Computed values

When Au2BaTe2 (space group I41/amd) is calculated with r²SCAN+rVV10, the Ba 5p PDOS per atom integrated over occupied states is 6.0, the occupied Ba 5p band center relative to the valence band maximum is -13.25 eV, the Au 5d PDOS per atom integrated over occupied states is 9.8, the occupied Au 5d band center relative to the valence band maximum is -2.97 eV, the Te 5s PDOS per atom integrated over occupied states is 1.8 and the occupied Te 5s band center relative to the valence band maximum is -10.87 eV. When Ca3SrTe4 (space group Cmmm) is calculated with r²SCAN+rVV10, the bulk-to-shear modulus ratio is 1.54, the speed of sound (longitudinal) is 4.09 km s⁻¹, the shear-wave speed c_s is 2.41 km s⁻¹, the mean acoustic wave velocity is 2.67 km s⁻¹, the Debye temperature T_D is 248 K and the minimal lattice thermal conductivity (k_min) is 0.48 W m⁻¹ K⁻¹. We ran r²SCAN on Cu2O6RhSe (space group C2/c) and found that its magnetisation μ_0M is 0.11 T and its spin polarization ratio at the Fermi level is -100 %. We ran r²SCAN+rVV10 on Cl5Cs2MgRb (space group Immm) and found that its unsigned quadrupole coupling constant (QCC) of Rb is 9.87 MHz, its Rb NQR frequency ν_NQR (highest line) is 5.12 MHz, its EFG tensor eigenvalue V_zz for Mg is 0.067 ×10²¹ V/m², its EFG asymmetry parameter η at the Mg site is 0.33, its unsigned quadrupole coupling constant (QCC) of Mg is 0.324 MHz and its Mg NQR frequency ν_NQR (highest line) is 0.095 MHz.